First-principles data

The reaction GeH4(g) + Cl* → GeH3* + HCl(g) (exchange with a surface group; the two bonds swap partners) at a surface Ge atom next to Si on Si(001)-(2×1):Cl (2.36 nm² cell) was studied in r2SCAN+rVV10 (remark: not checked against measurements), where its precursor-state adsorption energy before reaction (negative = bound) equals -0.14 eV, its reaction energy ΔE, separated reactants → separated products equals 0.09 eV and its energy of the adsorbed products relative to the separated reactants, before desorption equals 0.21 eV.
The etch step (*O)SiF3 + PF5(g) → *OPF4 + SiF4(g) (PF5 breaking the last Si-O back bond; once the site has reacted with 2 HF) on α-cristobalite SiO2(101) with 4.9 single silanols per nm² (1.63 nm² cell) was studied in HSE06-D3(BJ)//r2SCAN+rVV10 (remark: not checked against measurements), where its adsorption energy of the pre-reaction complex (negative if exothermic) equals -0.33 eV, its overall reaction energy (isolated reactants to isolated products) equals -0.14 eV, its reaction energy before product desorption (relative to isolated reactants) equals -0.38 eV and its E_des of the gaseous product equals 0.24 eV.
The reaction AsH2C(CH3)3(g) → AsHC(CH3)3* + H* (dissociative adsorption) at two top atoms that surface each other across a trough (bare Si and bare Si) on H-covered Si(110) surface, apart from the reacting sites (1.25 nm² cell) was studied in r2SCAN+rVV10 (remark: not checked against measurements; that state lies past the path's highest saddle), where its precursor-state adsorption energy before reaction (negative = bound) equals -1.12 eV.
The reaction N-H* + SiH2(NHtBu)2 → N-SiH(NHtBu)2* + H2 (first ligand exchange) on β-Si₃N₄(0001) with NH₂ at 6.0 × 10¹⁴ cm⁻² and NH at 6.0 × 10¹⁴ cm⁻² (1.50 nm² cell) was studied in r2SCAN+rVV10 (remark: not checked against measurements), where its energy of adsorption of the unreacted species (exothermic taken as negative) equals -0.62 eV, its overall reaction energy ΔE (isolated reactants → isolated products) equals -1.11 eV, its reaction energy ΔEr before product desorption, referenced to the separated reactants equals -1.18 eV and its ΔE_des (gaseous product) equals 0.07 eV.
Within r2SCAN+rVV10, the reaction C2H4(g) → C2H4* (addition to dangling bonds; one C atom bonds to each site) at neighbouring atoms of two dimers in one row (bare Ge and bare Ge) on clean Ge(001)-2×1 (2.56 nm² cell) (remark: not checked against measurements) is found to have a precursor-state adsorption energy before reaction (negative = bound) of -0.74 eV and an E_rxn (product vs. separated reactants) of -1.20 eV.
The ligand transfer O* + NbF5 → O-NbF4* + F*, which hands F to a top Ti atom (originally bonded to 5 O) on clean anatase TiO₂(101) (1.55 nm² cell) was studied in rev-vdW-DF2//r2SCAN+rVV10 (remark: not checked against measurements), where its adsorption energy of the unreacted molecule (negative = exothermic) equals -1.70 eV, its product energy with respect to the separated reactants equals -1.43 eV and its minimum ΔE_rxn over the sites sampled (separated reactants → product) equals -1.55 eV.